According to r2SCAN+rVV10, Nb2Si3C5 in Imm2, #44 has a density of electronic states g(E) within roughly 0.4 eV on either side of the Fermi level of 0.472 states/eV per atom.

According to GGA-PBE, Hf incorporated on the Ti sublattice (site 2 of 2) in Ti2IrPtSi4 in Pm, #6 (1-in-8 replacement) has a density of electronic states g(E) within roughly 0.4 eV on either side of the Fermi level of 0.455 states/eV per atom.

At the GGA-PBEsol level, a neutral Sb-on-As antisite (next to 1 Ga and 3 In) in InGa6As2Sb5 in R3m (42-atom cell) shows a density of electronic states g(E) within roughly 0.4 eV on either side of the Fermi level of 0.047 states/eV per atom.

According to GGA-PBEsol, Rb incorporated on the Ba sublattice in Ba2SrSi6 in P-1, #2 (1-in-8 replacement) has a density of electronic states g(E) within roughly 0.4 eV on either side of the Fermi level of 0.324 states/eV per atom.